Relaxed structures from a DFT study of interstitial H near the interface of ZrO2/SiO2 on Si(001)

They can include metastable forms and reference structures, such as a clean host or a free molecule. Learned potentials proposed many of the starting structures, and made any amorphous part.

A periodic cell (H9O260Si244Zr66, net moment 1 μB), relaxed in HSE06:
579
Lattice="10.8885 10.8885 0 -10.8885 10.8885 0 1.0815 -0.3679 38.1182" pbc="T T T"
O -2.563 8.1 0.234
O -8.029 13.603 0.173
O 2.861 13.604 0.173
O -2.562 18.99 0.234
Si -1.424 9.256 0.292
Si -6.854 14.729 0.305
Si 4.037 14.728 0.302
Si -1.421 20.145 0.291
Si 1.6 1.716 0.433
Si 2.007 7.042 0.394
Si 1.602 12.606 0.436
Si 2.01 17.93 0.389
Si -3.683 6.962 0.518
Si -6.78 9.378 0.451
Si 4.108 9.377 0.452
Si -3.682 17.852 0.52
Si -1.707 3.563 0.64
Si -3.38 12.675 0.599
Si 7.51 12.674 0.595
Si -1.707 14.451 0.643
Si 0.248 8.138 1.57
Si -8.057 10.933 1.643
Si 2.832 10.933 1.644
Si 0.25 19.025 1.568
Si 3.028 5.449 1.737
Si -2.406 10.895 1.739
Si 8.483 10.895 1.737
Si -5.215 13.66 1.682
Si 5.676 13.659 1.679
Si 3.03 16.338 1.733
Si -2.576 5.375 1.823
Si -5.251 8.182 1.771
Si 5.638 8.183 1.771
Si -2.576 16.264 1.825
Si 0.106 2.749 1.873
Si 0.107 13.638 1.875
Si -1.099 6.784 3.017
Si -9.357 9.524 3.02
Si 1.531 9.525 3.021
Si -6.615 12.258 3.001
Si 4.275 12.258 2.999
Si -1.098 17.673 3.018
Si 1.562 4.147 3.087
Si -6.546 6.789 3.145
Si 4.343 6.79 3.147
Si -3.853 9.561 3.071
Si 7.036 9.562 3.07
Si 1.564 15.037 3.086
Si -1.102 1.283 3.211
Si -3.962 4.097 3.179
Si -1.101 12.171 3.212
Si -3.963 14.987 3.181
Si -7.974 8.181 4.406
Si -2.48 8.155 4.391
Si 2.915 8.182 4.406
Si -5.256 10.907 4.406
Si 5.633 10.908 4.405
Si -7.958 13.619 4.399
Si 2.932 13.62 4.398
Si -2.479 19.045 4.392
Si -2.537 2.699 4.456
Si 0.216 5.478 4.46
Si -10.63 10.826 4.515
Si 0.259 10.827 4.516
Si -2.536 13.588 4.457
Si 0.217 16.367 4.46
Si -5.244 5.457 4.556
Si -5.244 16.347 4.558
Si -1.154 4.083 5.792
Si 4.253 4.073 5.824
Si -3.829 6.826 5.822
Si 1.57 6.836 5.799
Si -6.601 9.534 5.781
Si -1.149 9.488 5.815
Si 4.288 9.536 5.78
Si -3.904 12.243 5.8
Si 6.984 12.244 5.801
Si -9.281 12.251 5.807
Si 1.609 12.252 5.806
Si -1.152 14.971 5.792
Si 4.254 14.961 5.824
Si -3.829 17.716 5.823
Si 1.571 17.724 5.8
Si -1.15 20.377 5.817
Si -2.522 10.877 7.133
Si 8.365 10.878 7.134
Si 0.215 2.72 7.152
Si -2.494 5.44 7.184
Si 2.912 5.466 7.156
Si -5.224 8.183 7.157
Si 0.21 8.15 7.185
Si 5.664 8.185 7.157
Si -7.934 10.898 7.179
Si 2.955 10.9 7.18
Si -5.248 13.61 7.16
Si 0.217 13.609 7.151
Si 5.639 13.61 7.162
Si -2.493 16.33 7.183
Si 2.913 16.352 7.157
Si 0.21 19.038 7.186
Si -1.171 1.355 8.495
Si -3.886 4.074 8.518
Si 1.562 4.109 8.509
Si -6.589 6.802 8.51
Si 4.297 6.806 8.509
Si -9.314 9.522 8.518
Si -3.858 9.538 8.522
Si 1.575 9.523 8.516
Si 7.029 9.541 8.523
Si -1.168 12.242 8.492
Si -6.572 12.26 8.543
Si 4.315 12.261 8.547
Si -3.885 14.964 8.516
Si 1.563 14.996 8.511
Si -1.142 6.799 8.556
Si -1.142 17.687 8.557
Si 0.174 10.862 9.847
Si 11.06 10.863 9.847
Si 2.955 2.78 9.856
Si -5.238 5.437 9.883
Si 0.212 5.435 9.907
Si 5.651 5.442 9.878
Si -7.931 8.174 9.877
Si -2.519 8.169 9.899
Si 2.955 8.177 9.88
Si 8.37 8.171 9.899
Si -5.19 10.906 9.889
Si 5.697 10.907 9.893
Si -2.535 13.588 9.872
Si 8.35 13.59 9.878
Si 2.954 13.666 9.863
Si 0.212 16.323 9.907
Si 1.563 1.375 11.091
Si 1.561 12.261 11.099
Si -1.2 4.079 11.22
Si -3.896 6.805 11.241
Si 1.588 6.816 11.237
Si 6.99 6.81 11.239
Si -6.527 9.528 11.217
Si 4.356 9.532 11.222
Si -1.199 14.962 11.217
Si 1.592 17.702 11.236
Si 4.319 4.103 11.288
Si -1.177 9.533 11.282
Si 9.71 9.534 11.283
Si -3.858 12.242 11.306
Si 7.027 12.243 11.312
Si 4.32 14.987 11.296
Si -7.915 10.973 12.417
Si 2.97 10.973 12.43
Si 0.179 2.65 12.457
Si 0.172 13.534 12.464
Si -2.551 5.452 12.602
Si 2.969 5.514 12.625
Si 0.221 8.167 12.598
Si -2.55 16.34 12.59
Si 2.968 16.399 12.63
Si 0.229 19.058 12.593
Si -5.199 8.173 12.651
Si 5.683 8.175 12.652
Si -2.55 10.846 12.714
Si 8.336 10.846 12.718
Si -5.205 13.621 12.674
Si 5.677 13.612 12.69
Si 1.537 4.042 13.729
Si 1.537 14.922 13.733
Si -9.212 9.603 13.759
Si 1.666 9.601 13.763
Si -6.604 12.208 13.94
Si -1.149 17.692 13.932
Si -1.157 6.81 13.951
Si -1.113 12.209 13.961
Si 4.275 12.202 13.966
Si 9.789 12.208 13.95
Si -6.628 6.919 14.069
Si 4.253 6.921 14.071
Si -3.878 15.011 14.052
Si 7.014 15.002 14.062
Si -3.87 9.471 14.163
Si 7.007 9.475 14.166
Si 2.634 2.526 15.092
Si 0.049 5.176 15.087
Si 2.614 13.406 15.115
Si 0.047 16.058 15.085
Si 0.575 0.19 15.175
Si -2.158 2.957 15.226
Si -7.577 8.796 15.22
Si 3.275 8.774 15.24
Si -5.767 10.413 15.23
Si 0.556 11.067 15.182
Si -2.174 13.856 15.229
Si -5.036 5.764 15.347
Si 5.854 5.772 15.345
Si 5.1 10.394 15.254
Si -2.644 7.838 15.491
Si 8.253 7.834 15.459
O 1.575 1.4 15.617
O 1.555 12.275 15.628
O -1.043 4.079 15.686
O -1.047 14.966 15.684
O -3.826 6.762 15.79
O 7.073 6.764 15.783
H 0.832 5.798 16.175
H 0.841 16.678 16.168
O 3.061 3.33 16.438
O 3.008 14.213 16.468
O 0.311 10.24 16.578
H -5.495 10.834 16.635
O -2.736 13.125 16.577
O 8.202 13.081 16.571
O 0.344 21.15 16.582
O -8.324 8.719 16.708
O 2.49 8.654 16.706
H 5.386 10.815 16.655
O 5.125 5.428 16.76
O 5.116 16.299 16.758
O -1.929 18.968 16.933
O -1.979 8.094 16.978
Si 1.333 20.278 17.541
Si 1.284 9.364 17.554
O 6.519 14.48 17.915
Si 2.61 3.398 17.988
O -0.832 5.936 18.03
Si 2.594 14.27 18.03
O -4.366 14.541 17.994
O -0.802 16.784 17.994
O 1.096 4.008 18.124
Si 7.894 13.639 18.059
Si -3.018 13.656 18.081
Si -1.029 18.377 18.148
Si 5.323 4.713 18.188
Si -1.101 7.521 18.229
O 0.334 8.261 18.249
O 1.096 14.898 18.223
Si 5.335 15.548 18.163
O 0.415 19.108 18.174
O -1.627 3.504 18.529
O -8.203 12.802 18.602
O 2.647 12.789 18.642
O -1.628 14.363 18.56
O 3.844 4.222 18.668
Si -0.357 4.525 18.686
O -8.939 10.28 18.745
O 1.962 10.267 18.709
O 3.862 15.074 18.675
Si -0.376 15.402 18.747
O -3.457 12.45 19.038
O 7.482 12.477 19.073
O -4.942 5.588 19.341
O 5.88 5.681 19.359
Si 2.036 11.634 19.574
Si -8.807 11.673 19.567
O -1.735 18.635 19.618
O -1.882 7.757 19.658
O 0.601 1.315 19.977
O -4.273 10.132 20.022
O 6.698 10.142 20.003
O 0.536 12.112 19.975
O -0.151 4.768 20.262
Si -3.393 11.48 20.313
Si 7.574 11.472 20.322
O -0.247 15.7 20.324
O -1.81 11.155 20.494
O 9.168 11.185 20.483
Si -4.494 5.234 20.857
O 2.905 11.442 20.912
O -7.93 11.49 20.909
Si -4.496 16.234 20.863
Si -0.484 1.08 21.122
O -3.05 4.581 21.133
Si -0.545 11.904 21.132
O -3.087 15.489 21.053
Si -0.989 18.461 21.062
Si -1.684 8.023 21.254
Zr -4.899 8.856 21.364
Zr 5.928 8.972 21.385
H 1.064 18.178 21.406
O 6.427 6.85 21.522
O 5.302 15.096 21.507
O -4.508 6.698 21.566
O -0.487 8.959 21.589
O -5.562 15.21 21.564
O -3.856 12.11 21.719
O 7.091 12.07 21.737
O 3.217 16.641 21.708
O 3.233 5.811 21.797
O -6.757 8.23 21.77
Zr -1.156 4.518 21.878
O -0.898 13.301 21.939
Zr -1.287 15.321 21.948
O -0.723 19.772 21.934
O -0.848 2.451 21.963
O -1.566 6.625 22.129
O -3.018 8.617 22.074
O 1.6 18.634 22.108
O 2.917 3.178 22.229
O 4.151 8.274 22.155
O 2.903 14.026 22.212
O -1.695 17.466 22.167
Si 3.914 4.431 22.293
O 1.532 7.711 22.279
Si 3.906 15.266 22.259
O 0.135 0.302 22.403
O 0.043 11.156 22.443
Si 3.107 18.079 22.402
Si 2.991 7.214 22.549
O 7.311 9.008 22.662
O -5.555 10.293 22.673
O 5.034 10.542 22.688
Zr -7.731 11.943 22.823
Zr 3.206 11.898 22.812
O 0.404 4.811 23.242
Zr 0.635 9.237 23.224
O 0.433 15.757 23.18
Zr 0.598 20.238 23.34
Zr -3.309 6.666 23.402
Zr 7.464 7.074 23.424
O -8.338 9.944 23.355
O 2.475 10 23.427
Zr -4.306 11.75 23.632
Zr 6.542 11.712 23.617
O -6.001 12.838 23.697
O 4.905 12.914 23.738
O 1.604 1.845 23.778
O 1.582 12.715 23.757
O 3.883 4.618 23.946
O -4.421 5.054 23.934
O 3.838 15.543 23.897
Zr -0.475 1.603 24.037
O -2.038 4.894 24.009
O -4.281 16.14 23.983
O 3.32 18.155 24.044
O -5.039 7.641 24.113
Zr -0.466 12.433 24.057
O -2.504 12.843 24.095
O 8.415 12.908 24.096
O -1.902 15.528 24.068
O 3.273 7.2 24.21
Zr 1.84 14.71 24.198
Zr 1.871 3.852 24.258
Zr -6.473 9.249 24.27
Zr 4.354 9.257 24.265
O 5.768 7.68 24.39
O 0.571 18.708 24.712
Zr -0.475 6.026 24.85
O 0.538 7.831 24.802
O 10.646 10.649 24.839
Zr -0.509 16.858 24.834
O -2.187 7.459 24.882
O -0.266 10.633 24.871
O -2.15 18.307 24.934
O -4.671 10.161 24.998
O 6.155 10.183 25.001
Zr 5.04 5.936 25.147
Zr -3.368 14.541 25.13
Zr 7.492 14.512 25.122
Zr 5.029 16.838 25.091
O -7.189 11.195 25.184
O 3.673 11.236 25.221
O 0.118 3.078 25.35
O 0.135 13.977 25.34
O 1.354 16.373 25.549
O 1.362 5.472 25.584
O 6.594 12.57 25.64
O -4.316 12.57 25.651
Zr -6.339 13.092 25.842
Zr 4.531 13.094 25.83
O 2.714 3.018 25.989
O 2.715 13.932 25.965
O -5.294 14.91 26.013
O 5.583 14.926 26.042
O -7.22 8.753 26.134
Zr 2.095 18.187 26.133
Zr 2.115 7.325 26.154
O 3.648 8.796 26.175
O -4.213 6.3 26.452
O 6.694 6.282 26.555
O -2.297 9.772 26.647
O 8.595 9.773 26.622
O 3.723 16.933 26.606
O -1.125 6.015 26.721
O 3.739 6.045 26.674
O -1.091 16.895 26.744
Zr -2.6 7.595 26.896
Zr 8.297 7.576 26.945
Zr -0.383 10.444 26.929
Zr 10.494 10.443 26.947
Zr -4.086 10.67 26.882
Zr 6.789 10.668 26.867
O 1.465 0.791 27.005
O -2.907 3.76 27.024
O 1.25 9.144 27.039
Zr -7.879 10.465 27.038
O 1.456 11.697 27.022
O -2.907 14.636 27.044
O 1.245 20.018 26.994
Zr 3.009 10.49 27.067
O -0.957 1.483 27.164
O -0.964 12.378 27.153
Zr 0.938 13.641 27.229
Zr 0.941 2.743 27.268
O -6.184 11.761 27.465
O 4.726 11.772 27.478
O -4.412 8.844 27.705
O 6.498 8.849 27.726
Zr -4.394 4.917 28.005
Zr -4.371 15.802 28.061
O 1.878 6.881 28.217
O -0.934 7.945 28.163
O 1.868 17.755 28.179
O -0.926 18.842 28.179
O -0.5 3.937 28.329
O -3.625 12.027 28.326
O 7.268 12.026 28.315
O -0.49 14.814 28.34
O 2.256 14.643 28.442
O 2.259 3.768 28.455
Zr -1.993 13.385 28.55
Zr 8.88 13.395 28.539
Zr 3.35 5.49 28.65
O -5.963 14.535 28.576
O 4.914 14.557 28.579
Zr 3.351 16.355 28.625
O -2.877 6.186 28.677
O -2.838 17.057 28.729
Zr -0.942 5.887 28.895
Zr -0.908 16.756 28.908
O -5.699 6.395 28.971
O 5.201 6.388 29.029
O -8.103 9.682 29.009
O 2.777 9.699 29.045
O -0.291 10.351 29.032
O 10.615 10.351 29.018
Zr 0.813 8.532 29.142
Zr 0.828 19.411 29.133
Zr 5.6 12.764 29.349
Zr -5.283 12.766 29.364
O 0.89 1.887 29.527
Zr -5.114 8.325 29.545
Zr 5.774 8.334 29.559
O 0.874 12.777 29.557
O -3.583 14.347 29.577
O 7.295 14.355 29.556
O -5.491 10.491 29.816
O 5.403 10.504 29.83
O -7.164 12.399 30.041
O 3.72 12.406 30.034
O 0.144 6.964 30.277
O 0.184 17.851 30.278
Zr 2.342 2.969 30.366
O -1.658 12.747 30.447
O 9.24 12.754 30.43
Zr 2.333 13.855 30.358
O 2.863 5.098 30.533
O 2.86 16.001 30.505
O -3.512 8.225 30.558
O 7.383 8.232 30.557
Zr -7.289 10.36 30.675
Zr 3.606 10.372 30.694
Zr -0.014 11.38 30.766
Zr 10.882 11.389 30.757
O -1.34 4.636 30.939
O -1.323 15.523 30.944
O 0.922 20.269 31.04
O -6.462 8.486 31.067
O 4.432 8.496 31.085
O 0.902 9.372 31.058
O -5.041 13.387 31.425
O 5.85 13.382 31.417
Zr -2.963 14.135 31.582
Zr 7.915 14.139 31.568
O 1.946 0.877 31.778
O 1.948 11.758 31.786
O 1.061 3.683 31.856
O 1.076 14.585 31.868
Si -3.182 8.426 32.125
Si 7.717 8.425 32.123
O 3.521 3.398 32.235
Si -0.304 4.498 32.159
O 3.532 14.299 32.214
Si -0.294 15.392 32.169
O -3.812 4.94 32.27
Zr 0.268 7.89 32.334
O -3.804 15.828 32.275
Zr 0.283 18.786 32.33
O 2.42 7.218 32.443
O -1.72 7.874 32.389
O 2.427 18.113 32.438
O -1.704 18.768 32.374
O -3.434 9.969 32.507
O 7.465 9.968 32.508
O -1.016 10.988 32.475
O 9.88 10.992 32.459
Zr 2.52 5.188 32.648
Zr 2.533 16.084 32.639
Si -6.057 13.492 32.696
Si 4.832 13.494 32.686
O 0.348 5.826 32.787
O -3.069 12.61 32.828
O 7.827 12.612 32.812
O 0.352 16.726 32.793
O -7.69 9.854 32.871
O 3.199 9.852 32.89
O -4.37 7.6 32.951
O 6.534 7.598 32.951
Si -2.484 11.145 33.122
Si 8.412 11.148 33.113
O -6.638 12.017 33.069
O 4.245 12.022 33.062
O 4.754 5.962 33.164
Zr -6.812 7.977 33.157
Zr 4.069 7.97 33.163
Si -8.147 11.38 33.163
Si 2.738 11.377 33.172
O 4.749 16.849 33.156
O -1.095 3.603 33.29
Si -4.496 5.952 33.292
Si 6.398 5.953 33.294
O -1.088 14.492 33.294
O -5.458 14.194 34.041
O 5.429 14.193 34.035
O 0.294 8.716 34.138
O 0.298 19.61 34.135
O 1.924 0.792 34.488
O 1.921 11.681 34.496
O 2.431 5.225 34.607
O 2.437 16.116 34.597
O -3.687 5.844 34.703
O -2.632 10.961 34.743
O 8.27 10.969 34.735
O -3.683 16.731 34.707
Si -0.888 3.442 34.941
Si -0.886 14.328 34.947
O 3.413 7.628 35.015
O 3.42 18.519 35.007
O 0.632 2.882 35.298
O 0.634 13.773 35.305
O -1.622 18.347 35.45
O 3.491 2.527 35.532
O -1.25 4.908 35.505
O -1.628 7.46 35.453
O -2.077 13.389 35.461
O 3.493 13.415 35.532
O 8.808 13.396 35.461
O -1.249 15.793 35.512
Si 1.963 1.942 35.64
Si 2.441 6.467 35.639
Si -0.138 8.137 35.572
Si 1.964 12.832 35.645
Si -5.774 13.677 35.569
Si 5.116 13.674 35.563
Si 2.447 17.356 35.631
Si -0.134 19.026 35.568
Si -2.399 6.056 35.681
O -4.678 12.463 35.715
O 6.213 12.46 35.706
Si -2.396 16.944 35.683
Si -3.068 12.135 35.761
Si 7.824 12.137 35.757
O 0.938 6.99 35.933
O 0.944 17.88 35.925
O -0.086 9.213 36.817
O -5.454 14.674 36.821
O 5.439 14.67 36.817
O -0.083 20.1 36.815
O 1.884 1.237 37.097
O 2.87 5.898 37.1
O 1.886 12.126 37.102
O 2.875 16.788 37.092
O -3.028 5.996 37.176
O -3.026 16.887 37.178
O -2.734 11.678 37.264
O 8.155 11.678 37.259
H -0.149 3.62 37.428
H -5.05 9.584 37.36
H 5.836 9.583 37.36
H -0.149 14.508 37.432
O -6.782 7.881 38.092
O 4.105 7.88 38.095
